* T-phase (P42/nmc) HfO<sub>2</sub> (110) film with 6 layers of metal ions and vacuum on both sides, orientation given for a 3.6 × 3.6 × 5.2 Å bulk cell, each surface carrying 2 adsorbed HF per 26 Å²: PBEsol on r²SCAN+rVV10 geometries (remark: not checked against measurements; it may have no barrier to the lower form; sensitive to the arrangement of H; only metastable) size of the vacuum-level shift from one face to the other 0.00 eV
* reaction Mo(N(CH3)2)3* → Mo(N(CH3)2)2* + N(CH3)2* on Mo(111): rev-vdW-DF2 d(Mo–N) at the transition state for the bond being cleaved 2.74 Å, imaginary frequency of the transition state (magnitude, rigid slab) 96 cm-1, total net Bader charge of the adsorbed species in the TS geometry -0.82 e, ΔZPE‡ (forward) -0.03 eV
* α-quartz SiO2(0001) with 9.7 geminal silanols per nm², etch step (*O)2SiF2 + HCOOH(g) → (*O)SiF2(OCHO) + *OH (HCOOH breaking the Si-O back bond), 1.44 nm² cell: RPBE//r²SCAN+rVV10 (remark: not checked against measurements) ΔE<sub>ads</sub> before reaction (negative if bound) -0.21 eV, reaction energy from the separated reactants to the product 1.41 eV, best-site reaction energy, ΔE<sub>r</sub>, with the separated reactants as the zero of energy 0.88 eV
* I substitutional at the S site of freestanding single-layer 2H-MoS<sub>2</sub>: HSE (remark: a lower bound, as the guest's own compounds aren't counted; not checked against measurements) Mo-rich formation energy for charge state q = 0, with iodine supplied from solid I 0.87 eV, S-rich formation energy for charge state q = 0, with iodine supplied from solid I 2.33 eV
* gaseous Zr(NMe2)3(OCH2CF3): PBE0-D3(BJ) d_Zr-N (central atom-ligand bond) 2.032 Å, d_Zr-O (central atom-ligand bond) 1.978 Å, IAO net atomic charge on the central zirconium atom 1.43 e, q<sub>Bader</sub>(Zr), central atom 2.44 e
* clean NiAl(110), surface Ni atom (bonded to 6 Al and 4 Ni, and to O of the adsorbate; 0.2 Å below the adsorbate-free surface's top heavy atom) beside reacted O3 (split into 3 × O (on Al and Ni)), 1.08 nm⁻² coverage: RPBE ΔSCF on r²SCAN+rVV10 geometries (remark: its lab check passed, but had no case like this; other products may be lower) Ni 2p3/2 binding energy (referenced to the Fermi level, calibrated to one measured line) 852.53 eV, ΔE<sub>B</sub>(Ni 2p3/2) relative to the substrate line -0.35 eV
* Ga + Pd system (two neutral atoms in free space), lowest-lying state found, measured from the free-atom dissociation limit: scalar-relativistic PBE0 (remark: not checked against measurements) V(r = 1.3 Å) 36.80 eV, V(r = 1.4 Å) 21.88 eV, V(r = 1.5 Å) 12.48 eV, V(r = 1.6 Å) 6.539 eV, V(r = 1.8 Å) 0.462 eV, V(r = 2 Å) -1.772 eV
* Cr + Co system (two neutral atoms in free space), lowest-lying state found, measured from the free-atom dissociation limit: scalar-relativistic Hartree-Fock (remark: not checked against measurements) V(r = 1.1 Å) 42.16 eV, V(r = 1.2 Å) 28.73 eV, V(r = 1.3 Å) 20.79 eV, V(r = 1.4 Å) 15.44 eV, V(r = 1.5 Å) 11.55 eV, V(r = 1.6 Å) 8.468 eV
* P-doped amorphous SiO2 (PSG) with eight Si atoms for every P atom (simulation cell Si<sub>32</sub>P<sub>4</sub>O<sub>74</sub>), reaction P=O + NH3 → P(NH2)-OH of one molecule with one P=O bond, at one 1.45 Å bond picked for a low transition state and for a low product, with the attacked P bonded to 4 O, and the double bond's O to 1 P, before the molecule comes: r²SCAN+rVV10 (remark: the glass is a bond-switching model) attacked-P Bader charge 3.76 e, AIM charge on the O of the double bond -1.44 e
* cubic GaAs, Mn<sub>Ga</sub>, defect charge -1, spin moment 5 μ<sub>B</sub>, concentration 1·10²⁰ cm⁻³, neglecting scattering by free electrons and holes: HSE06 (partly with r²SCAN force constants) + T-matrix and Boltzmann transport (remark: the same calculation in r2SCAN missed its lab check on dopants that give free carriers; leaves out scattering by the defect's spin or reorientation) LTC at 300 K with the defect modelled solely by its mass difference ΔM 45.1 W m⁻¹ K⁻¹
* Si-I, (V<sub>Si</sub> + O<sub>i</sub>) complex, total spin moment of 1 μB in the +1 charge state and 0 μB in the 0 charge state: HISS (remark: this method missed its lab check) (+1/0) CTL above the VBM 0.36 eV, (+1/0) CTL below the CBM 1.06 eV
* β-Si<sub>3</sub>N<sub>4</sub>(0001) with a NH<sub>2</sub> coverage of 6.0 nm⁻² and a NH coverage of 6.0 nm⁻², etch step (*N)2SiF2 + NH3(g) → (*N)SiF2(NH2) + *NH (NH3 breaking the Si-N back bond; once the site has reacted with 1 HF; the site also has a dative bond to *NH2), periodic surface cell, 1.50 nm² in area: transition-state theory on ωB97M-V//r²SCAN+rVV10 with a CCSD(T) cluster correction (remark: r2SCAN+rVV10 missed its lab check on barriers) log10(rate/s⁻¹) per free site, from the gas at 1 Torr and 25 °C -18.7, log10(rate/s⁻¹) per free site, from the gas at 1 Torr and 250 °C -10.0, log10(rate/s⁻¹) per free site, from the gas at 1 Torr and 600 °C -5.3, log10 of the unimolecular rate constant in s⁻¹ at 25 °C, adsorbed state to transition state -14.9, log10 of the unimolecular rate constant in s⁻¹ at 250 °C, adsorbed state to transition state -3.7, log10 of the unimolecular rate constant in s⁻¹ at 600 °C, adsorbed state to transition state 2.2
* gaseous SeCl3⁻, singlet, anion of: selenium trichloride: ωB97X-D3(BJ) shortest center-to-ligand Se-Cl distance 2.169 Å, longest Se–Cl distance from the central atom to a ligand 2.419 Å, smallest Cl–Se–Cl valence angle 92 degrees, maximum bond angle θ(Cl-Se-Cl) 176 degrees
* pristine Pt(111), reaction aniline → NHPh* + H* (by N-H scission), 1.07 nm² surface unit cell, gas-phase pressure of 10 Pa: transition-state theory on optB88-vdW//r²SCAN+rVV10 (remark: r2SCAN+rVV10 missed its lab check on sticking probabilities; assumes that the H is carried off; its electronic state is in doubt) lg(r<sub>net</sub> / s⁻¹) per site, competing pathways excluded, T = 150 °C 1.2, lg(r<sub>net</sub> / s⁻¹) per site, competing pathways excluded, T = 250 °C 3.3, lg(r<sub>net</sub> / s⁻¹) per site, competing pathways excluded, T = 350 °C 4.2, lg(r<sub>net</sub> / s⁻¹) per site, competing pathways excluded, T = 450 °C 3.9
* surface reaction CH<sub>3</sub>NH<sub>2</sub>_ads → CH<sub>3</sub>NH_ads + H_ads on single-crystal Cu(111): optB88-vdW//rev-vdW-DF2 (remark: not checked against measurements) reaction energy relative to isolated adsorbed species, without coadsorbate interactions 0.65 eV
* a-InGaZnO (In:Ga:Zn = 4:2:3), Zn atom (bonded to 5 O; 3.40 Å from the defect) at an O vacancy (charge +2; the missing O was bonded to 2 In and 1 Ga; nearest metals In at 2.3 Å, In at 2.3 Å, Ga at 2.4 Å, Zn at 2.6 Å and Zn at 3.4 Å): HSE06 on r²SCAN geometries (remark: such values missed their lab check; a learned potential made the glass) ⁶⁷Zn quadrupole coupling C_Q (eQV_zz/h) 13.0 MHz
* amorphous HfO2 on amorphous InGaZn4O7, Hf atom (bonded to 8 O at 2.05 to 2.49 Å; 5.9 Å into the amorphous HfO2 from the interface) in a stack: PBEsol ΔSCF on HSE06 geometries (remark: atoms' shifts narrowly missed their lab check; one small model of the interface; the frozen core made Hf's shifts 21% too large in test molecules) Hf 4f core-level shift with respect to the mean binding energy in the a-HfO<sub>2</sub> interior -0.27 eV, Hf 4f binding energy shift without final-state screening, measured from the average line inside the amorphous HfO<sub>2</sub> -0.25 eV, final-state part of the Hf 4f CLS (vs. a-HfO<sub>2</sub> interior mean) -0.02 eV
* the aqueous cleavage of the Si-O bond of Si(NH2)(OH)2-OSiH3 (a cluster model of silicon oxynitride) by HF2⁻, 3 further explicit waters, etchant at 1 mol/L, associative path: ωB97M-V/SMD//B3LYP-D4 (remark: this method missed its lab check; probably overstates the barrier, as another protonated group would leave first) electronic part (gas phase) of the Gibbs activation barrier at 25 °C 47.7 kJ/mol, implicit-solvent correction to the activation free energy at 25 °C 12.3 kJ/mol, ZPE correction to the activation free energy at 25 °C -3.9 kJ/mol, ΔH‡_thermal (25 °C, excl. ZPE) -2.7 kJ/mol, entropic barrier −TΔS‡ at 25 °C 6.7 kJ/mol
* bare GaN(10-10), C atom (in C2H3O2; bonded to 3 H and C) of reacted acetic acid (split into C2H3O2 (on Ga) and H (on N)), coverage 1.01 per nm²: r²SCAN+rVV10 (remark: other products may be lower) C-H bond distance 1.09 Å, interatomic distance between bonded C atoms 1.49 Å, z coordinate relative to the highest non-hydrogen atom of the slab without adsorbate 3.5 Å
* the gas-phase dissociative ionization e⁻ + Ru(PhEt)(cod) → Ru(cod) + PhEt⁺ + 2 e⁻, PhEt: ethylbenzene, cod: 1,5-cyclooctadiene: ωB97M-V//ωB97X-D3(BJ) (remark: not checked against measurements) thermodynamic threshold energy at 0 K 11.21 eV
* bare Ru(0001), tetrakis(dimethylamido)titanium adsorbed on a full inhibitor layer of bis(dimethylamino)dimethylsilane (bound by SiMe2(NMe2)2 → SiC6H17N2* + ½ H2; 1.9 per nm²), less one molecule per cell,, 1.57 nm² cell, gas at 10 Pa: transition-state theory on rev-vdW-DF2//r²SCAN+rVV10 (remark: not checked against measurements; it binds more strongly between the inhibitors; rates may be too high at low temperature; with estimated vibrations) log10 of the equilibrium fractional coverage by the intact molecule at 250 °C, ignoring reactions -6.1
* single Ge-for-W substitution 1.2 Å under the terminating Si plane of tetragonal WSi<sub>2</sub>(112), Ge does not stay on-site when relaxed: BEEF-vdW on rescaled rev-vdW-DF2 geometries (remark: the same calculation in rev-vdW-DF2 missed its lab check on pure metals; a host atom moved far off its site; metastable, as the impurity lies lower away from the site) substitution energy of Ge for W relative to bulk Ge and bulk W 2.66 eV, ΔE<sub>seg</sub> (this site minus the equivalent site at 5.1 Å depth) -1.45 eV
* gas-phase dissociative ionization e⁻ + SiH3(hmds) → SiH2(hmds)⁺ + H + 2 e⁻, hmds: bis(trimethylsilyl)amido: PBE0-D3(BJ)//ωB97X-D3(BJ) (remark: not checked against measurements) thermodynamic threshold energy at 0 K 9.72 eV
* adsorbed CH<sub>3</sub>C on the N/Ti-terminated (100) surface of TiN, slab area 1.07 × 10⁻¹⁴ cm² per cell: rev-vdW-DF2 work function Φ at 0.9 nm⁻² 3.26 eV, average Bader charge per adsorbate at a coverage of 0.9 nm⁻² -0.24 e, work function Φ at 1.9 nm⁻² 3.33 eV, average Bader charge per adsorbate at a coverage of 1.9 nm⁻² -0.25 e, work function Φ at 3.7 nm⁻² 3.37 eV, average Bader charge per adsorbate at a coverage of 3.7 nm⁻² -0.23 e
* rutile TiO<sub>2</sub>/HfO<sub>2</sub> (100) superlattice, 1 and 1 cation planes in turn, stress-free, space group Cmm2, the ideal rutile cell's axes: r²SCAN+rVV10 (remark: not checked against measurements; the cell is polar, so this may be a frozen ferroelectric's response; undoped rutile TiO2 comes out much too soft) formal-charge ionic polarization 20.5 μC cm⁻²
* wurtzite AlN in P6<sub>3</sub>mc, #186, Zr<sub>Al</sub>, charge state +1, free-carrier scattering neglected, defect concentration 1 × 10²⁰ cm⁻³, T = 300 K, RTA: PBEsol (partly with r²SCAN force constants) + T-matrix and Boltzmann transport (remark: the same calculation in r2SCAN missed its lab check on dopants that give free carriers; the defect's scattering is probably a little low) phonon frequency at 50% cumulative lattice thermal conductivity 5.6 THz, MFP at the 50% point of the phonon thermal conductivity accumulation function 86 nm
* a-InGaZnO (In:Ga:Zn = 1:1:2), O atom (neighbours Ga at 1.82 Å (which has 4 O), Ga at 1.86 Å (4 O), Ga at 2.26 Å (6 O); 3.68 Å from the defect) at an O vacancy holding one H (charge +1; as H on metal; the missing O was bonded to 1 In and 2 Zn; nearest metals Zn at 1.8 Å, In at 2.0 Å, Zn at 2.8 Å, Zn at 2.9 Å and Zn at 3.0 Å): r²SCAN (remark: not checked against measurements; a learned potential made the glass; without the cell's charged background, about 0.2 eV higher per unit of positive charge; with the core hole its sign may differ) initial-state contribution to the O 1s binding energy shift from the average over O atoms in the defect-free film 0.10 eV, O 1s binding energy shift without final-state effects, relative to the same atom in the absence of the defect -0.55 eV
* amorphous SiO<sub>2</sub> layer between (110)-oriented molybdenum electrodes with an additional 1.8 oxygen atoms per square nanometre, Si atom (bonded to 2 O at 1.66 to 1.73 Å and 3 Mo at 2.38 to 2.97 Å; 2.0 Å into the amorphous SiO2 from the electrode's outer plane) in a stack: r²SCAN ΔSCF (remark: atoms' shifts narrowly missed their lab check; one small model of the interface; the stack has a lower, rebuilt form; the oxide's binding energies are probably too high) Si 2p binding energy relative to the Fermi level, calibrated to one measured line 100.87 eV
* cleavage of iodine from surface-bound Al(CH<sub>3</sub>)I, with Al(CH<sub>3</sub>) and I both staying adsorbed, on Al<sub>3</sub>Ti(110) terminated by aluminum: harmonic transition-state theory on optB88-vdW//rev-vdW-DF2 (remark: the same calculation in rev-vdW-DF2 missed its lab check on barriers) log10 of the rate constant of the forward reaction in s⁻¹ at 200 °C 11.8, log10 of the rate constant of the forward reaction in s⁻¹ at 300 °C 11.9, log10 of the rate constant of the forward reaction in s⁻¹ at 400 °C 12.0, lg(k<sub>rev</sub>/s⁻¹) at 300 °C, site-normalised, unit coverages 12.3
* diamond(100)-(2×1), with one H on each dimer atom, surface C atom (bonded to 4 C; 0.8 Å below the surface's top heavy atom; one of 16 alike): r²SCAN on r²SCAN+rVV10 geometries net Bader charge of the carbon atom in the ground state 0.04 e, net Bader charge of the core-ionized carbon atom, core-hole charge included -0.98 e, max–min spread in initial-state C 1s chemical shifts among like atoms 0.07 eV
* Si-N bond-breaking reaction in wet etching of silicon nitride by aqueous F⁻ (cluster model Si(OH)F<sub>2</sub>-NHSiH<sub>3</sub>), explicit solvation by 3 further H2O, 1 mol dm⁻³ etchant, by an associative mechanism: ωB97M-V/SMD//B3LYP-D4 (remark: this method missed its lab check) ΔG of the reactant complex vs. separated reactants (25 °C) 13.9 kJ/mol, ΔG‡(TS1) relative to separated reactants (Si–O formation + 2 H transfers, 25 °C) 43.0 kJ/mol, G(first intermediate, adduct) − G(separated reactants) at 25 °C 18.8 kJ/mol, Gibbs free energy of TS2 (2 H transfers) relative to the separated reactants at 25 °C 38.6 kJ/mol, relative free energy at 25 °C of the adduct formed as the second intermediate, with the sum of the isolated reactants set to zero 3.4 kJ/mol, free-energy change at 25 °C on going from the isolated reactants to the third transition state (formation of the Si-F bond) 40.6 kJ/mol
* gas-phase reaction SnCl<sub>4</sub> + CH<sub>3</sub>OH → Sn(CH<sub>3</sub>O)Cl<sub>3</sub> + HCl: transition-state theory with Eckart tunneling on PW6B95-D3(BJ)//ωB97X-D3(BJ) (remark: the same calculation in ωB97M-V missed its lab check on rates) log10 of the high-pressure-limit rate constant (cm³ molecule⁻¹ s⁻¹) at 100 °C -21.2, log10 of the high-pressure-limit rate constant (cm³ molecule⁻¹ s⁻¹) at 200 °C -19.6, log10 of the high-pressure-limit rate constant (cm³ molecule⁻¹ s⁻¹) at 300 °C -18.5, log10 of the high-pressure-limit rate constant (cm³ molecule⁻¹ s⁻¹) at 400 °C -17.8